- K3NiO2 (P42/mnm), neutral K vacancy (12-fold site), 24-atom cell: r²SCAN+rVV10 total magnetization of the cell 5 Bohr magnetons, largest on-site spin moment 1.083 Bohr magnetons
- YScIn2N4 (P4mm), substitutional Hg impurity at the In site (site 1 of 2), 1 in 8: WC (remark: doubtful) total magnetization of the cell 0.337 Bohr magnetons, largest on-site spin moment 0.046 Bohr magnetons
- Ba2Bi2O2Se3 (C2/m), substitutional Sn impurity at the Bi site, 1 in 6: r2SCAN total magnetization of the cell 1 Bohr magnetons, largest on-site spin moment 0.110 Bohr magnetons
- Mg5MnS6 (C2/m), neutral vacancy on the Mg sublattice (site 2 of 3), 36-atom cell: r2SCAN total magnetization of the cell 13 Bohr magnetons, largest on-site spin moment 4.486 Bohr magnetons
- tetragonal lanthanum vanadate, substitutional Ta impurity at the La site, 1 in 6: r2SCAN total magnetization of the cell 2 Bohr magnetons, largest on-site spin moment 0.901 Bohr magnetons
- La2GeMoO8 (I-4), Al substituting for Ge, 1 in 5: r²SCAN+rVV10 total magnetization of the cell 1 Bohr magnetons, largest on-site spin moment 0.192 Bohr magnetons
- barium metatantalate (BaTa2O6) (C2/m), substitutional Mo impurity at the Ta site, 1 in 12: PBEsol total magnetization of the cell 1 Bohr magnetons
- chalcopyrite copper aluminum sulfide (I-42d), substitutional Te impurity at the Cu site, 1 in 8: SCAN+rVV10 total magnetization of the cell 0.997 Bohr magnetons, largest on-site spin moment 0.284 Bohr magnetons
- Zn2GaNO2 (Cmc21), substitutional Pb impurity at the Ga site, 1 in 6: r²SCAN+rVV10 (remark: doubtful) total magnetization of the cell 0.926 Bohr magnetons
- zircon-type lutetium orthovanadate, substitutional In impurity at the vanadium site, 1 in 6: PBEsol (remark: doubtful: the cell isn't fully relaxed) total magnetization of the cell 0.667 Bohr magnetons, largest on-site spin moment 0.091 Bohr magnetons
- Ga2AlP3 (Cm), neutral P vacancy (site 3 of 6), 36-atom cell: r2SCAN (remark: doubtful: the moment doesn't fit the electron count, so bands are partly filled on this k-mesh) total magnetization of the cell 0.667 Bohr magnetons, largest on-site spin moment 0.063 Bohr magnetons
- ordered In0.5Ga0.5S0.5Te0.5 (Pm), substitutional Bi impurity at the Te site (4-fold site), 1 in 8: AM05 (remark: doubtful) total magnetization of the cell 0.002 Bohr magnetons, largest on-site spin moment 0.000 Bohr magnetons